Computed values

Crystal & System & Theory & Remark & C_Q(⁶⁷Zn) [MHz] \\
\hline
amorphous InGaZnO4 & Zn atom (bonded to 4 O; 2.42 Å from the defect) at interstitial H (charge +1; as a hydroxyl; nearest metals Zn at 2.4 Å, Zn at 2.5 Å, Zn at 2.6 Å, In at 2.7 Å and Zn at 2.9 Å) & LAK on r²SCAN geometries & such values missed their lab check; a learned potential made the glass; includes a lasting rearrangement of the glass & -18.8 \\